HSE06 run on Fe5Ge3 (space group P63/mcm), Al substituting for Ge, 1 in 12 (remark: doubtful: the cells may be in different spin or electronic states, so their differences needn't come from the stated change) finished: substitution energy = -2.24 eV
r2SCAN run on elpasolite AlNaRb2F6 (space group #225), Pb substitutional on Al, substituted fraction x = 1/4 (remark: doubtful: two programs disagree under PBEsol) finished: substitution energy = 8.30 eV
vdW-DF2 run on AlIn6As4Sb3 (space group #8), Sn substitutional on In (site 3 of 6), substituted fraction x = 1/18 (remark: doubtful: it includes the strain energy of another functional's geometry) finished: substitution energy = 0.39 eV
r²SCAN+SOC run on Hf3Sc2N4 (space group #164), Pb substitutional on Hf (3-fold site), substituted fraction x = 1/12 (remark: doubtful: it includes the strain energy of another functional's geometry) finished: substitution energy = 3.25 eV
LAK run on Ga2AlN3 (space group P31m), Sn substituting for Ga (site 1 of 2), 1 in 12 (remark: doubtful: it includes the strain energy of another functional's geometry) finished: substitution energy = 4.06 eV
r²SCAN+rVV10 run on Ru2MoTi3 (space group #123), Ag substitutional on Ru, substituted fraction x = 1/8 finished: substitution energy = 1.96 eV
HSE06 run on ScOBr, Lu substitutional on Sc in a sheet, substituted fraction x = 1/8 finished: substitution energy = -0.03 eV
HSE06 run on YK3Cl6 (space group #148), F substitutional on Cl, substituted fraction x = 1/18 finished: substitution energy = -1.92 eV
r2SCAN run on HgCd3Se2Te2 (space group #35), As substitutional on Te, substituted fraction x = 1/8 (remark: doubtful) finished: substitution energy = 1.40 eV
HSE06 run on Ti3RhZn2 (space group P4mm), Hg substituting for Zn (next to 1 Rh, 9 Ti and 4 Zn), 1 in 8 finished: substitution energy = 0.33 eV
MACE-MPA-0+D3(BJ) (machine-learned potential) run on In3P2Sb (space group #8), Sn substitutional on In (site 1 of 6), substituted fraction x = 1/18 finished: substitution energy = 0.64 eV
vdW-DF2 run on Hg3SnS4 (space group #121), In substitutional on Sn, substituted fraction x = 1/4 (remark: doubtful: it includes the strain energy of another functional's geometry) finished: substitution energy = -0.40 eV
MACE-MPA-0 (machine-learned potential) run on Cu2SiS3 (space group #36), Sb substitutional on Cu, substituted fraction x = 1/12 finished: substitution energy = 2.36 eV
LDA run on ordered Hg0.5Zn0.5Te (space group #186), Al substitutional on Zn, substituted fraction x = 1/8 (remark: doubtful) finished: substitution energy = 0.63 eV
LDA run on wolframite-type NbScO4, Au substitutional on Sc, substituted fraction x = 1/4 (remark: doubtful: it includes the strain energy of another functional's geometry) finished: substitution energy = 11.37 eV
LDA run on Zr2Si (space group #140), Pb substitutional on Si, substituted fraction x = 1/8 (remark: doubtful: it includes the strain energy of another functional's geometry) finished: substitution energy = 2.04 eV